{"compound": "LaRh2Zn4", "space_group": "P42/mnm", "method": "r²SCAN", "absorption cross section per unit volume of a small sphere in water from 400 to 700 nm [μm²/μm³]": 16, "absorption cross section per unit volume of a small sphere in water from 700 to 1350 nm [μm²/μm³]": 4.5}
{"compound": "Mg5In6Bi", "space_group": "Immm", "method": "r²SCAN", "hyperbolic bandwidth [eV]": 0.00, "interband ε2 averaged over 800–2500 nm": 83}
{"compound": "LiCr2F6", "space_group": "Pc", "method": "r2SCAN+U", "effective mass of holes at 7° to the a-axis [m_0]": 21, "b-axis hole effective mass [m_0]": 28, "mh* (7° from c*) [m_0]": 36}
{"compound": "BaNb2F12", "space_group": "P1", "method": "r²SCAN", "atomic volume [Å^3/atom]": 16.5}
{"compound": "RhAsP", "space_group": "P21", "method": "r²SCAN", "nearest-neighbour bond length d(Rh–P) [Å]": 2.31, "nearest-neighbour bond length d(As–P) [Å]": 2.34}
{"compound": "BiAuOS", "space_group": "P21", "method": "r²SCAN", "conduction-band density-of-states effective mass [m_0]": 1.2, "CB effective density of states at room temperature [cm^-3]": 3.1e+19, "energy separation to the next conduction band [eV]": 0.11, "hole effective mass [m_0]": 0.90, "mdh* [m_0]": 1.0, "effective valence band density of states (300 K) [cm^-3]": 2.6e+19}
{"compound": "Pa2FePt3Si4", "space_group": "P-4m2", "method": "r²SCAN", "Pa-6d N(EF) per eV per Pa atom": 0.21, "Pa-5f N(EF) per eV per Pa atom": 0.83, "Fe-3d N(EF) per eV per Fe atom": 0.41, "Pt-5d N(EF) per eV per Pt atom": 0.097, "Si-3p N(EF) per eV per Si atom": 0.12}
{"compound": "Ca2Ir4SnGe3", "space_group": "P-4m2", "method": "r²SCAN", "shear elastic modulus [GPa]": 42.6, "Young's modulus [GPa]": 116, "Poisson's ratio": 0.36, "theoretical density [g/cc]": 10.5, "bulk modulus (K) [GPa]": 142, "universal anisotropy index (5G_V/GR + KV/KR − 6)": 0.27}
{"compound": "Mn2Co4GaAl", "space_group": "P4/mmm", "method": "r²SCAN", "Drude plasma frequency [eV]": 2.73, "root-mean-square Fermi velocity [×10⁵ m/s]": 2.61, "resistivity–mean free path product (ρλ) [×10⁻¹⁶ Ω m²]": 19.3, "smallest principal plasma frequency [eV]": 2.71, "maximum plasma frequency [eV]": 2.77, "resistivity × MFP along the best axis [×10⁻¹⁶ Ω m²]": 19.1}
{"compound": "CaZnNp2O8", "space_group": "Cmmm", "method": "r²SCAN", "net magnetization [Bohr magnetons per atom]": 0.00}
{"compound": "Cs2CaInSb2", "space_group": "Ibam", "method": "r2SCAN+rVV10", "DOS-weighted average of E − EF over occupied Sb 5s states [eV]": -9.29, "Sb 5p orbital occupancy per atom": 4.3, "DOS-weighted average of E − EF over occupied Sb 5p states [eV]": -2.31}
{"compound": "Tl2CaPaS4", "space_group": "P2/m", "method": "r2SCAN+rVV10", "Vzz at the Ca nucleus [×10²¹ V/m²]": 1.10, "η of the EFG at Ca": 0.28, "magnitude of the Ca quadrupole coupling constant [MHz]": 1.09, "highest ν_NQR(Ca) [MHz]": 0.231}